Simulation summary

compound  symmetry  case  functional  remark  result
tetragonal Fe2CaSiP(100) slab  I4mm, No. 107  film thickness 3.9 Å  LDA+SOC  -  DOS near EF (about ±0.2 eV) 1.012 states/eV per atom; maximum spin magnetic moment on a single atom 1.472 Bohr magnetons; magnitude of the largest atomic orbital magnetic moment 0.049 Bohr magnetons
monoclinic Al5Ni4Ru(100) slab  C2/m, No. 12  film thickness 5.9 Å  DFT-HSE06  -  DOS near EF (about ±0.2 eV) 0.305 states/eV per atom
BaPt2Zn2  I4/mmm  (100) surface, 10.8 Å film  DFT-HSE06  doubtful  DOS near EF (about ±0.2 eV) 0.228 states/eV per atom
hexagonal Al3RuTi2(10-10) slab  P63/mmc, No. 194  film thickness 13.2 Å  DFT-HSE06  -  DOS near EF (about ±0.2 eV) 0.684 states/eV per atom
orthorhombic BiInAg(100) slab  Immm, No. 71  film thickness 6.2 Å  DFT-PBEsol  doubtful  DOS near EF (about ±0.2 eV) 0.502 states/eV per atom
cubic NiTiSb(110) slab  F-43m, No. 216  film thickness 12.5 Å  BLYP  -  DOS near EF (about ±0.2 eV) 0.787 states/eV per atom
tetragonal Cu2Pt3(110) slab  P4/m, No. 83  film thickness 8.6 Å  DFT-r2SCAN  -  DOS near EF (about ±0.2 eV) 0.925 states/eV per atom
orthorhombic Nb2B3(001) slab  Cmcm, No. 63  film thickness 7.8 Å  DFT-PBEsol  -  DOS near EF (about ±0.2 eV) 0.291 states/eV per atom
trigonal Co2RhLa6(11-20) slab  P-31m, No. 162  film thickness 13.9 Å  r2SCAN+rVV10  -  DOS near EF (about ±0.2 eV) 0.986 states/eV per atom
tetragonal CsF2(001) slab  I4/mmm, No. 139  film thickness 7.1 Å  r2SCAN+SOC  -  DOS near EF (about ±0.2 eV) 1.871 states/eV per atom
monoclinic Rh3Ir4Fe  C2/m, No. 12  -  optB88-vdW  -  DOS near EF (about ±0.2 eV) 1.191 states/eV per atom; degree of spin polarisation around EF 3.96 %; maximum spin magnetic moment on a single atom 2.737 Bohr magnetons
tetragonal AuRhNb(110) slab  I4mm, No. 107  film thickness 7.1 Å  DFT-r2SCAN  -  DOS near EF (about ±0.2 eV) 0.711 states/eV per atom
rock-salt scandium monoselenide(110) slab  -  film thickness 3.8 Å  DFT-PBEsol  -  DOS near EF (about ±0.2 eV) 1.039 states/eV per atom
Ta2Nb2Ru  I4/mmm  -  DFT-PBEsol  -  DOS near EF (about ±0.2 eV) 0.611 states/eV per atom; G_VRH 83.27 GPa; polycrystalline Young's modulus (Hill) 222.4 GPa; stiffness matrix element C11 343.5 GPa; stiffness matrix element C12 184.9 GPa; stiffness matrix element C13 154.4 GPa
In2BiTe  Cmcm  (110) surface, 9.1 Å film  DFT-r2SCAN  -  DOS near EF (about ±0.2 eV) 0.279 states/eV per atom
Cu2Mg2Ca  -  (010) surface slab, ~9 Å thick, indexed on the ordered crystal's axes, outermost Mg replaced by Hg  DFT-HSE06  -  DOS near EF (about ±0.2 eV) 0.428 states/eV per atom
hexagonal Ga2Cu2ZrY  P-6m2, No. 187  -  DFT-PBEsol  -  DOS near EF (about ±0.2 eV) 0.745 states/eV per atom; G_VRH 59.11 GPa; polycrystalline Young's modulus (Hill) 149.3 GPa; stiffness matrix element C11 212.1 GPa; stiffness matrix element C12 64.75 GPa; stiffness matrix element C13 72.80 GPa
tetragonal Al3Zr2(110) slab  P4/m, No. 83  film thickness 14.0 Å  DFT-PBEsol  -  DOS near EF (about ±0.2 eV) 0.683 states/eV per atom
CuPd2Hf  -  (100) surface slab, ~8 Å thick ({110} of the parent tetragonal lattice)  vdW-DF3-opt2  -  DOS near EF (about ±0.2 eV) 0.843 states/eV per atom
monoclinic Mo2WNb3  Cm, No. 8  -  optB88-vdW  -  DOS near EF (about ±0.2 eV) 0.557 states/eV per atom
orthorhombic Pd2SrSb(100) slab  Pnma, No. 62  film thickness 11.6 Å  DFT-HSE06  -  DOS near EF (about ±0.2 eV) 0.428 states/eV per atom
monoclinic Co2La2Mg3  C2/m, No. 12  -  BEEF-vdW  -  DOS near EF (about ±0.2 eV) 0.798 states/eV per atom; degree of spin polarisation around EF 1.16 %; maximum spin magnetic moment on a single atom 0.751 Bohr magnetons
tetragonal Au4ZrSc5  P4/mmm, No. 123  -  r2SCAN+D3(BJ)  -  DOS near EF (about ±0.2 eV) 0.782 states/eV per atom
tetragonal Al2RhNb(110) slab  P4/mmm, No. 123  film thickness 4.1 Å  DFT-PBEsol  -  DOS near EF (about ±0.2 eV) 0.448 states/eV per atom
tetragonal RuTaO4(100) slab  I41md, No. 109  film thickness 10.2 Å  DFT-PBEsol  -  DOS near EF (about ±0.2 eV) 0.483 states/eV per atom; degree of spin polarisation around EF -20.58 %; maximum spin magnetic moment on a single atom 0.411 Bohr magnetons
tetragonal Au4La(001) slab  I4/mmm, No. 139  film thickness 7.2 Å  DFT-r2SCAN  -  DOS near EF (about ±0.2 eV) 0.385 states/eV per atom
hexagonal Zn2Ni6Ge(10-10) slab  P-62m, No. 189  film thickness 11.7 Å  vdW-DF2  -  DOS near EF (about ±0.2 eV) 0.803 states/eV per atom
monoclinic NiPdY4(001) slab  C2/c, No. 15  film thickness 5.1 Å  DFT-PBEsol  -  DOS near EF (about ±0.2 eV) 1.116 states/eV per atom
tetragonal InZnHf2(110) slab  P4/mmm, No. 123  film thickness 10.7 Å  r2SCAN+SOC  -  DOS near EF (about ±0.2 eV) 0.945 states/eV per atom
tetragonal Cu4Pt(001) slab  I4/m, No. 87  film thickness 5.5 Å  DFT-HSE06  -  DOS near EF (about ±0.2 eV) 0.284 states/eV per atom
monoclinic Mo4V(100) slab  C2/m, No. 12  film thickness 12.6 Å  r2SCAN+SOC  -  DOS near EF (about ±0.2 eV) 0.666 states/eV per atom
TaNbC2  I41/amd  -  r2SCAN+SOC  -  DOS near EF (about ±0.2 eV) 0.332 states/eV per atom